DFT results

Task: estimate the rev-vdW-DF2 result for the reaction Ni(cyclo[CCHCHCHCH])(Cp)* → Ni(Cp)* + cyclo[CCHCHCHCH]* on Al/Ni-terminated NiAl(110) (remark: the saddle has no imaginary mode on a rigid slab).
Answer: d(Ni–C) at the transition state for the bond being cleaved 2.77 Å, Bader charge on the adsorbate in the transition state (net) -1.55 e and ΔZPE‡ (forward) -0.01 eV

Task: estimate the rev-vdW-DF2 result for the reaction Ni(cyclo[C(CHCH3)CHCHCHCH])* → Ni* + cyclo[C(CHCH3)CHCHCHCH]* on Ni-terminated δ-Ni2Si(100) (axes b < a < c).
Answer: d(Ni–C) at the transition state for the bond being cleaved 2.69 Å, rigid-slab imaginary frequency at the first-order saddle point, given as a positive number 49 cm-1, Bader charge on the adsorbate in the transition state (net) -0.35 e and ΔZPE‡ (forward) -0.03 eV

Q: What does rev-vdW-DF2 give for the reaction Ni(EtCp)* + O* → Ni* + cyclo[C(CH2CH3)(O)CHCHCHCH]* on Ni(111) (remark: close to its periodic image, so may depend on the cell's size; DFT didn't follow the whole path)?
A: The d(Ni–C) at the transition state for the bond being cleaved is 5.19 Å, the length of the forming C-O bond in the transition state is 1.87 Å, the rigid-slab imaginary frequency at the first-order saddle point, given as a positive number is 305 cm-1, the Bader charge on the adsorbate in the transition state (net) is -0.99 e and the ΔZPE‡ (forward) is -0.09 eV.

Q: What does rev-vdW-DF2 give for the reaction Ni(cyclo[CCHCHCHCH])* → Ni* + cyclo[CCHCHCHCH]* on Ni/Si-terminated NiSi(111) (remark: the saddle is mainly another motion than the bond's breaking)?
A: The d(Ni–C) at the transition state for the bond being cleaved is 2.08 Å, the rigid-slab imaginary frequency at the first-order saddle point, given as a positive number is 33 cm-1, the Bader charge on the adsorbate in the transition state (net) is -1.09 e and the ΔZPE‡ (forward) is -0.07 eV.